Simulation summary

melt-quenched amorphous Sn$_{8}$Se$_{92}$ (at.%) by r²SCAN with HSE06's shift (remark: a learned potential made the glass) => optical constant n at 1550 nm 2.687
Fe$_{2}$AlB$_{2}$ MAB phase, point defect V$_{\mathrm{Al}}^{0}$, Al-rich chemical potentials by DFT (r2SCAN) (remark: ends as Fe on Al's site, 4.8 Å from a vacancy of Fe) => defect formation enthalpy ΔH$_{f}$ 1.9 eV
pyrolusite (manganese dioxide) by r²SCAN + SOC => magnetocrystalline anisotropy constant -0.015 MJ/m³, MAE -0.0026 meV per magnetic atom
PuSnBr₅ (P1̄) by r²SCAN+rVV10 => average Bader charge of Pu 1.92 e, average Bader charge of Sn 1.18 e, average Bader charge of Br -0.62 e
BaYAu$_{2}$Ge$_{2}$ (P$\bar{3}$m1, trigonal) by DFT (r2SCAN) => size of the Ge NMR quadrupolar coupling C$_{Q}$ 4.47 MHz, highest-frequency Ge NQR line 0.744 MHz
barium hexafluoronickelate(IV) (R$\bar{3}$m, rhombohedral), hole transport by HSE06 + SOC => absolute Seebeck coefficient S(T = 900 K) at doping level N = 1e+18 cm⁻³ 835 μV K⁻¹, absolute Seebeck coefficient S(T = 900 K) at doping level N = 1e+19 cm⁻³ 637 μV K⁻¹, absolute Seebeck coefficient S(T = 900 K) at doping level N = 1e+20 cm⁻³ 439 μV K⁻¹, absolute Seebeck coefficient S(T = 900 K) at doping level N = 1e+21 cm⁻³ 247 μV K⁻¹
NiPdAuIn (Pmmm, orthorhombic) by DFT (r2SCAN) => electric field gradient V$_{zz}$ at Au -13.5 ×10²¹ V/m², asymmetry parameter of the electric field gradient at Au 0.32, size of the Au NMR quadrupolar coupling C$_{Q}$ 178 MHz, highest-frequency Au NQR line 90.6 MHz
Mg2Ti3O8 (P63mc), Ho on Mg's site, site 2b at 1/3 2/3 0.39, in the growth that favours it most by r²SCAN with HSE06 band edges (remark: further charges may be stable) => formation energy (E$_{F}$ = E$_{g}$/2) -1.38 eV
Ti5IrGa2 (I4/mmm) by DFT (r2SCAN) => electric field gradient V$_{zz}$ at Ir 24.8 ×10²¹ V/m², asymmetry parameter of the electric field gradient at Ir 0.00, size of the Ir NMR quadrupolar coupling C$_{Q}$ 489 MHz, highest-frequency Ir NQR line 245 MHz
La$_{8}$RhIr$_{3}$Au$_{3}$ (R$\bar{3}$m, rhombohedral), recoil-free γ-ray resonance absorption by gold-197 by DFT (r2SCAN) => Mössbauer quadrupole splitting of gold -0.23 mm/s, electric field gradient V$_{zz}$ at Au -2.19 ×10²¹ V/m², asymmetry parameter of the electric field gradient at Au 0.10
SrPtAuSn$_{2}$ (P4/nmm, tetragonal) by DFT (r2SCAN) => electric field gradient V$_{zz}$ at Au -4.59 ×10²¹ V/m², asymmetry parameter of the electric field gradient at Au 0.00, size of the Au NMR quadrupolar coupling C$_{Q}$ 60.8 MHz, highest-frequency Au NQR line 30.4 MHz
GeO2 (Ama2), at 300 K by DFT (r2SCAN) => a-axis κ$_{ph}$ within one 100 nm crystallite 4.7 W/m·K, κ$_{L}$ ∥ b (within one 100 nm grain) 4.0 W/m·K, single-grain lattice thermal conductivity κ$_{l}$ (c axis, 100 nm grain) 8.3 W/m·K